Simulation summary

compound  case  method  remark  result
aqueous oxidation of the Si-Si bond of Si(OSiH3)2(SiH3)-SiH3 (a cluster model of silicon under its native oxide) by H2O2  reactants plus 3 explicit H2O, etchant conc. 1 M, multistep oxidative route  LC-ωPBE-D3(BJ)/SMD//B3LYP-D4  this method missed its lab check; the change with temperature is unreliable  log10 of the reaction rate per bond in 1/s from the Eyring equation at 80 °C with 1 M etchant -6.5
NH₃-promoted aqueous-phase hydrolysis of the Si-O linkage in the Si(OH)₃-OSiH₃ cluster representing SiO₂  explicit solvation by 3 further H2O, 1 mol dm⁻³ etchant, by an associative mechanism  ωB97M-V/C-PCM//B3LYP-D4  this method missed its lab check; the change with temperature is unreliable  log10 of the reaction rate per bond in 1/s from the Eyring equation at 80 °C with 1 M etchant 1.0
Si nitride Si-N bond cleavage by NH₂O⁻ (Si(OH)₃-N(SiH₃)₂ cluster, aqueous phase)  explicit solvation by 3 further H2O, 1 mol dm⁻³ etchant, by an associative mechanism  PBE0-D3(BJ)/SMD//B3LYP-D4  this method missed its lab check; the change with temperature is unreliable; ωB97M-V's Si-N barriers are far below those from measured etch rates  log10 of the reaction rate per bond in 1/s from the Eyring equation at 80 °C with 1 M etchant 1.0
the aqueous cleavage of the Ti-O bond of Ti(OH)3-OTi(OH)3 (a cluster model of TiO2) by HO2⁻ (keeping its O-O bond)  3 further explicit waters, etchant at 1 mol/L, a path on which the metal first binds the new group  LC-ωPBE-D3(BJ)/SMD//B3LYP-D4  this method missed its lab check; the change with temperature is unreliable; the metal has fewer neighbors than in many solids, so may react far more easily than its film; the metal may hold too few waters; ωB97M-V's barriers on metals are below measured ones; forms with a further bridge, which can be much lower, were left out  log10 of the reaction rate per bond in 1/s from the Eyring equation at 80 °C with 1 M etchant 6.4
Zn–O cleavage by HCl(aq) in Zn(OH)(H₂O)₂–OSn(OH)₃ (In, Ga, Zn or Sn oxide model cluster, e.g. for IGZO or ITO)  with 3 extra waters treated explicitly, 1 mol L⁻¹ preassembled etchant, metal first coordinates the incoming group  LC-ωPBE-D3(BJ)/SMD//B3LYP-D4  this method missed its lab check; the change with temperature is unreliable; the metal has fewer neighbors than in many solids, so may react far more easily than its film; the metal may hold too few waters; ωB97M-V's barriers on metals are below measured ones; forms with a further bridge, which can be much lower, were left out  log10 k (Eyring, per bond, k in s⁻¹, 80 °C, 1 M preassociated etchant) 9.1
Si-O bond breaking by NH₂O⁻(aq) in SiO₂ modeled as a Si(OSiH₃)₂F-OSiH₃ cluster  explicit solvation by 3 further H2O, 1 mol dm⁻³ etchant, by an associative mechanism  LC-ωPBE-D3(BJ)/SMD//B3LYP-D4  this method missed its lab check; the change with temperature is unreliable  log10 of the reaction rate per bond in 1/s from the Eyring equation at 80 °C with 1 M etchant 4.2
the aqueous cleavage of the Si-Si bond of Si(SiH3)(OH)F-SiH3 (a cluster model of silicon) by HF2⁻  3 further explicit waters, etchant at 1 mol/L, associative path  DLPNO-CCSD(T)/CBS//B3LYP-D4 plus ωB97M-V/SMD solvation  this method missed its lab check; the change with temperature is unreliable  log10 of the reaction rate per bond in 1/s from the Eyring equation at 80 °C with 1 M etchant 2.1
the aqueous oxidation of the Si-B bond of SiH2(OH)-BH3⁻ (a cluster model of boron-doped silicon) by HO2⁻  3 further explicit waters, etchant at 1 mol/L, one-step oxidation  LC-ωPBE-D3(BJ)/SMD//B3LYP-D4  this method missed its lab check; the change with temperature is unreliable; continuum solvation is poor at so high a charge  log10 of the reaction rate per bond in 1/s from the Eyring equation at 80 °C with 1 M etchant -4.9